## AuSr on a hafnium oxide substrate
r²SCAN results
remark: a learned potential made the glass
vacuum work function of the separated metal slab: 2.58 eV
work per unit area to separate the interface without relaxation: 2.08 J/m²